Calculated properties

According to HSE06 on r²SCAN geometries, an O atom (bonded to 1 In, 2 Ga and 1 Zn; 3.97 Å from the defect) at an O vacancy holding one H (charge +1; as H on metal; the missing O was bonded to 1 In, 1 Ga and 1 Zn; nearest metals In at 1.8 Å, Zn at 2.5 Å, Ga at 2.6 Å, In at 3.2 Å and Zn at 3.4 Å) in In-Ga-Zn oxide (amorphous, 1:1:4 metal atomic ratio) (remark: such values missed their lab check; a learned potential made the glass; the sign means little, as η is near 1) has a ¹⁷O quadrupole coupling constant (C_Q) of -3.00 MHz.